With r2SCAN+rVV10, we obtain for an unsupported 6-cation-layer HfO2 (100) slab cleaved from the antipolar Pbca phase (indexed on a 10.0 × 5.2 × 5.0 Å cell, with 1 × (O replaced by 2 F) on each face per 26 Å² cell) (remark: not checked against measurements) a surface energy (mean of both faces, relative to the crystal and free HF and H2O at 0 K) of 0.7 J/m2, an energy relative to the bulk monoclinic (P21/c) phase and free HF and H2O at 0 K of 208.9 meV per cation, an energy of the crystal that it was cut from relative to the bulk monoclinic (P21/c) phase of 24.0 meV per cation, an energy change from the bare film (per O replaced by 2 F, taking up HF and giving off H2O, negative if favorable) of -2.781 eV, a magnitude of the difference between its faces' vacuum levels of 0.00 eV and a change in ionisation energy from the bare film (from the bulk band edge, mean of both faces) of 1.23 eV.